DFT results

polar orthorhombic (Pca21) Hf0.5Zr0.5O2 with Mg on 3.12% of the cation sites and compensating vacancies on 1.56% of the O sites, (111) film, equibiaxial strain +3%, one SQS realization (Zr16Hf15MgO63), lowest unconstrained path found for polarization switching in 32 f.u. by HSE06 on r2SCAN+rVV10 geometries -> calculated band gap E_g (at the transition state) 5.25 eV
wurtzite Al0.67Sc0.33N with Ga on 50% of the cation sites, stress-free, one quasi-random Ga24Sc16Al8N48 cell by r2SCAN meta-GGA -> basal-plane static dielectric constant at fixed strain 10.39, ε_∥(0) for E ∥ c at fixed strain 13.02
am-InGaZnO4, Zn atom (bonded to 4 O; 3.53 Å from the defect) at an O vacancy holding one H (charge +1; as H on metal; the missing O was bonded to 1 In, 2 Ga and 1 Zn; nearest metals Zn at 2.0 Å, Ga at 2.2 Å, In at 2.3 Å, Zn at 3.3 Å and Ga at 3.4 Å) by r2SCAN meta-GGA (remark: such values missed their lab check; a learned potential made the glass; includes a lasting rearrangement of the glass) -> C_Q(⁶⁷Zn) 24.7 MHz, electric field gradient asymmetry parameter 0.89
clean (100) surface of TiN, reaction [C2H6N]* + Ru(dmbd)(CO)3 → [C2H6N]Ru(dmbd)(CO)2* + CO (Ru(dmbd)(CO)3 = tricarbonyl(2,3-dimethylbutadiene)ruthenium) at a full inhibitor layer of bis(dimethylamino)dimethylsilane (bound by SiMe2(NMe2)2 → SiC4H12N* + C2H6N*; 1.1 per nm²), 1.78 nm² slab cell, gas phase at 10 Pa by transition-state theory on rev-vdW-DF2//r2SCAN+rVV10 (remark: not checked against measurements; from a constrained structure, not a true saddle; its electronic state is in doubt; with estimated vibrations) -> log10 of the site-normalised net rate (s⁻¹) at 150 °C, parallel reactions not considered -19.2, log10 of the site-normalised net rate (s⁻¹) at 250 °C, parallel reactions not considered -16.2, log10 of the site-normalised net rate (s⁻¹) at 350 °C, parallel reactions not considered -14.1
gaseous V(O)H⁻, quartet, anion of: hydridooxovanadium by PBE0-D3(BJ)//ωB97X-D3(BJ) (remark: the doublet is spin-contaminated, so the true gap may differ much) -> E_el(doublet) − E_el(quartet) 0.37 eV
amorphous SiO2 surface with Si-CH3 species at an areal density of 4.1 nm⁻², C atom (in a molecule with no bond to the surface; bonded to 3 F and C) of intact adsorbed CF3COOH, surface coverage 0.69 nm⁻² by r2SCAN+rVV10 (remark: one small patch, and a learned potential made the glass) -> shortest C–F bond length 1.33 Å, distance from C to its farthest bonded F neighbor 1.34 Å, carbon–carbon bond length 1.54 Å, Δz above the uppermost heavy atom of the adsorbate-free surface -0.7 Å
amorphous In-Ga-Zn-O (In:Ga:Zn = 3:1:2), O atom (bonded to 3 In and 1 Zn; 3.32 Å from the defect) at interstitial H (charge -1; as H on metal; nearest metals In at 1.7 Å, Ga at 2.9 Å, In at 3.0 Å, In at 3.4 Å and In at 3.4 Å) by r2SCAN meta-GGA (remark: not checked against measurements; a learned potential made the glass; usually not the lowest form at this charge; without the cell's charged background, about 0.2 eV higher per unit of positive charge; with the core hole its sign may differ) -> O 1s binding energy shift in the initial-state approximation, relative to the O mean in the pristine film 0.92 eV, defect-induced initial-state shift in the O 1s binding energy of the same atom 0.10 eV
H-transfer step from adsorbed CCHCHCHC to the Ru(10-15) surface, CCHCHCHC* → CCHCHCC* + H* by rev-vdW-DF2 (remark: not checked against measurements) -> surface reaction energy ΔE, each adsorbate in its own cell 0.16 eV
Hf-substituted perovskite SrTiO3 (5 Hf on Ti sites per 8 formula units), stress-free P1 structure, one SQS configuration by DD-PBE0 on r2SCAN+rVV10 geometries (remark: not checked against measurements) -> calculated band gap E_g 4.55 eV
GaAs (F-43m) with S on 1.56% of the As sites (3.4×10²⁰ cm⁻³), periodic array of neutral dopants, at the undoped r2SCAN lattice, no spin-orbit coupling by r2SCAN meta-GGA (remark: the same calculation in HSE06 missed its lab check; the sampled k-points may miss some valleys) -> optical band gap widening (undoped host, same electron concentration, jellium background) 0.663 eV, electron optical effective mass (undoped host, same electron concentration, jellium background) 0.176 m_0, unscreened ħω_p (undoped host, same electron count, jellium background) 1.64 eV
perovskite-phase GdScO3, (001) film at +3% biaxial strain, space group Cc, pseudocubic axes a ≤ b by PBEsol on r2SCAN+rVV10 geometries (remark: this method missed its lab check) -> electronic dielectric constant along a 4.70, ε_∞ along b 4.70, c-axis electronic dielectric constant 4.69
amorphous In-Ga-Zn-O (In:Ga:Zn = 1:3:6), O atom (bonded to 1 In, 1 Ga and 2 Zn; 3.81 Å from the defect) at interstitial H (charge -1; as a hydroxyl; nearest metals Zn at 2.5 Å, Ga at 2.5 Å, In at 2.6 Å, Zn at 2.6 Å and Zn at 2.9 Å) by r2SCAN meta-GGA (remark: such values missed their lab check; a learned potential made the glass; metals trap two of the electrons, and in HSE06 such forms are almost never as stable as charge +1; includes a lasting rearrangement of the glass) -> C_Q(¹⁷O) 3.21 MHz, electric field gradient asymmetry parameter 0.74
SiMe3(NHSiMe3) adsorbed on fluorinated monoclinic ZrO2(-111), with 18.0 F per nm², 0.75 intact molecules per nm² by r2SCAN+rVV10 (remark: the surface is metastable, as it has a lower form; a bond of the surface opens) -> net charge of the adsorbed species by Bader partitioning 0.25 e, adsorption-induced vacuum level shift -1.89 eV
B-for-Si substitution at the (112)[1-10] symmetric tilt grain boundary in WSi2 with the C11b structure, energetically preferred site, 0.82 nm² of boundary area per solute atom by r2SCAN meta-GGA -> d_min(B-Si) at the B solute 2.08 Å, d_min(B-W) at the B solute 2.23 Å, V_Vor(B solute) 13.1 Å^3
intermediate of the gas-phase ligand exchange Cu(Me-amd) + BH3 → CuH + BH2N(C(CH3)(NCH3))(CH3), singlet, with both the old and the new bonds; Me-amd: N,N'-dimethylacetamidinate by r2SCAN-D4//ωB97X-D3(BJ) (remark: not checked against measurements) -> enthalpy relative to the separated reactants at 298 K -283.2 kJ mol⁻¹
clean Cu(111), inhibitor layer of ethanol (bound by EtOH → C2H5O* + ½ H2), lateral cell area: 1.48 nm² by rev-vdW-DF2//r2SCAN+rVV10 (remark: r2SCAN+rVV10 missed its lab check on layers' densities and losses) -> reaction energy per newly adsorbed molecule as the surface density rises from 4 to 4.7 molecules/nm² -0.10 eV, reaction energy per newly adsorbed molecule as the surface density rises from 4.7 to 5.4 molecules/nm² 0.19 eV
the gas-phase dissociative ionization e⁻ + RhMe(CO)3 → RhMe(CO)2⁺ + CO + 2 e⁻ by CCSD(T)//ωB97X-D3(BJ) (remark: not checked against measurements) -> thermochemical onset at 0 K 9.36 eV
p(2×1)-O/Mo(110) (0.5 ML, threefold hollow), S atom (in CH3O3S; bonded to 3 O and C) of reacted MeSO3H (split into CH3O3S (on Mo) and H (on O)), surface coverage 0.89 nm⁻² by r2SCAN ΔSCF on r2SCAN+rVV10 geometries (remark: its lab check passed, but had no case like this; other products may be lower) -> S 2p3/2 core-level binding energy (CLBE, Fermi-level reference, aligned to one measured peak) 168.70 eV
nickel at the Σ9 (221)[1-10] symmetric tilt grain boundary in fcc silver, replacing the least crowded silver atom, one solute atom for every 0.76 nm² by r2SCAN meta-GGA (remark: this method missed its lab check) -> E_seg vs. substitutional solute in bulk Ag (E_seg < 0: segregation favored) 0.03 eV
amorphous In-Ga-Zn-O (In:Ga:Zn = 1:1:2), O atom (bonded to 1 In and 3 Zn; 3.46 Å from the defect) at an O vacancy holding two H (charge +2; as one H on metal and a hydroxyl; the missing O was bonded to 2 In and 2 Zn; nearest metals Zn at 1.8 Å, In at 2.1 Å, In at 2.4 Å, Zn at 3.0 Å and Ga at 3.4 Å) by r2SCAN meta-GGA (remark: not checked against measurements; a learned potential made the glass; without the cell's charged background, about 0.2 eV higher per unit of positive charge; with the core hole its sign may differ) -> O 1s binding energy shift in the initial-state approximation, relative to the O mean in the pristine film 0.18 eV, defect-induced initial-state shift in the O 1s binding energy of the same atom 0.45 eV
the reaction TiBr4(g) + 6 SiH4(g) → TiSi2(s) + 4 SiH3Br(g) + 6 H2(g) by ωB97M-V with measured sublimation enthalpies and rev-vdW-DF2's formation energy of the solid (remark: this method missed its lab check) -> ΔH_rxn(298 K) -1.31 eV
4H-SiC (P63mc), migration of the platinum interstitial, path: the lowest for long-range travel within one plane, charge +2 by HSE06 hybrid DFT (remark: not checked against measurements) -> diffusion energy barrier 2.03 eV
(10-10)-cut slab of B4 (wurtzite, P63mc) AlN with 6 cationic layers and vacuum on both sides, (2×1) cell, 2 HCl(ads)/31 Å² on each side by r2SCAN+rVV10 (remark: not checked against measurements; sensitive to the arrangement of H) -> magnitude of the vacuum-level offset between the two faces 0.00 eV, Δ(E_vac − E_VBM) relative to the bare film (bulk VBM, mean of the two faces) 2.17 eV
amorphous In-Zn-O with In:Zn = 1:3, Zn atom (bonded to 4 O; to 5 O without the defect; 3.38 Å from the defect) at interstitial H (charge -1; as H on metal; nearest metals Zn at 1.6 Å, Zn at 1.8 Å, In at 2.2 Å, Zn at 2.6 Å and Zn at 3.4 Å) by LAK on r2SCAN geometries (remark: such values missed their lab check; a learned potential made the glass; usually not the lowest form at this charge; includes a lasting rearrangement of the glass) -> C_Q(⁶⁷Zn) -17.4 MHz
bare RuAl(110), surface Al atom (bonded to 6 Ru and 3 Al, and to C and Mo of the adsorbate; level with the adsorbate-free surface's top heavy atom; one of 2 alike) beside intact adsorbed Mo(CO)6, coverage 1.00 per nm² by r2SCAN ΔSCF on r2SCAN+rVV10 geometries (remark: its lab check passed, but had no case like this; at best metastable, as a reacted form is lower) -> Al 2p3/2 binding energy shift relative to the substrate peak 0.51 eV, initial-state part of BE(Al 2p3/2) − BE(substrate Al 2p3/2) 0.61 eV, Al 2p3/2 final-state shift vs. the substrate line -0.10 eV
GaMe3 adsorbed on a free monolayer of h-BN, 0.74 intact molecules per nm² by RPBE-D3//r2SCAN+rVV10 (remark: not checked against measurements) -> binding energy to the surface (negative if bound) -0.44 eV
amorphous In-Ga-Zn-O (In:Ga:Zn = 1:2:1), Ga atom (bonded to 4 O at 1.79 to 1.90 Å), pristine, quenched model 3 by r2SCAN with semicore states (remark: such values missed their lab check; a learned potential made the glass; the sign means little, as η is near 1) -> NQCC C_Q for Ga-71 -32.7 MHz
gas-phase ion-pair formation e⁻ + MoCp(allyl) → MoCp⁺ + allyl⁻ + e⁻ by r2SCAN-D4//ωB97X-D3(BJ) (remark: not checked against measurements; a ground state's spin is unsure) -> thermochemical onset at 0 K 9.02 eV
isolated B⁰–Cd⁰ atom pair, lowest potential curve found, separated-atom asymptote set to zero by scalar-relativistic Hartree-Fock (remark: not checked against measurements) -> interaction energy at a separation of 0.125 Å 10929.1 eV, interaction energy at a separation of 0.15 Å 7950.2 eV, interaction energy at a separation of 0.2 Å 4711.1 eV, interaction energy at a separation of 0.25 Å 2981.2 eV, interaction energy at a separation of 0.3 Å 1959.2 eV, interaction energy at a separation of 0.35 Å 1338.2 eV
otherwise clean Si0.25Ge0.75(001)-2×1, reaction Cl* + H* → HCl(g) (recombinative desorption) at neighbouring atoms of two dimers in one row (Si-Cl and Si-H), 2.51 nm² cell by r2SCAN+rVV10 (remark: one random arrangement of the alloy; the saddle may be that of another motion) -> transition-state interatomic distance of the Cl–H bond made in the reaction 1.29 Å, TS bond length of the Si–H bond that is cleaved 3.77 Å, TS bond length of the Si–Cl bond that is cleaved 2.76 Å, lower bound on the imaginary frequency of the transition state 201 cm-1
gas-phase dissociation BMeF2 → BF2 + CH3 by PBE0-D3(BJ)//ωB97X-D3(BJ) (remark: not checked against measurements) -> BDE at 0 K 4.57 eV
amorphous In-Ga-Zn-O (In:Ga:Zn = 5:1:3), O atom (bonded to 3 In and 2 Zn; 3.04 Å from the defect) at interstitial H (charge +1; as a hydroxyl; nearest metals In at 2.5 Å, In at 2.6 Å, In at 2.7 Å, In at 2.7 Å and In at 3.0 Å) by r2SCAN meta-GGA (remark: not checked against measurements; a learned potential made the glass; without the cell's charged background, about 0.2 eV higher per unit of positive charge; with the core hole its sign may differ) -> O 1s binding energy shift in the initial-state approximation, relative to the O mean in the pristine film 0.67 eV, defect-induced initial-state shift in the O 1s binding energy of the same atom 0.34 eV